RPBE ΔSCF on r²SCAN+rVV10 geometries gives a surface Ru atom (bonded to H and 12 Ru; 2.1 Å below the adsorbate-free surface's top heavy atom; one of 3 alike) beside intact adsorbed SiH2(NHtBu)2 on Ru(0001) surface with a monolayer of hydrogen adsorbed at fcc hollow sites (surface concentration Γ = 0.63 nm⁻²) (remark: its lab check passed, but had no case like this; at best metastable, as a reacted form is lower) a Ru 3d5/2 BE (vs. EF, one-point calibration to experiment) of 280.03 eV and a Ru 3d5/2 relative binding energy (substrate line set to zero) of 0.03 eV.